DFT results

RPBE gives tetragonal intermetallic TaW8 (I4/mmm) (remark: −1.74 eV on another face) an adsorption energy of O by RPBE of -2.02 eV. RPBE predicts that the (130) surface of LaNi5P3 (Cmcm) has an adsorption energy of O by RPBE of -0.31 eV, an adsorption energy of C by RPBE of 2.51 eV and an adsorption energy of C less that of O by RPBE of 2.82 eV. RPBE gives the rhombohedral Mo3Se3Br (10-11) surface (R-3) an adsorption energy of O by RPBE of 1.03 eV, an adsorption energy of CO by RPBE of -1.01 eV and an adsorption energy of O less that of CO by RPBE of 2.04 eV. RPBE gives the (0001) surface of K5CuAs2 (P63/mmc) (remark: relaxed again to a volume 13% larger than its try's) an adsorption energy of O by RPBE of 0.41 eV, an adsorption energy of CO by RPBE of -0.23 eV and an adsorption energy of O less that of CO by RPBE of 0.64 eV.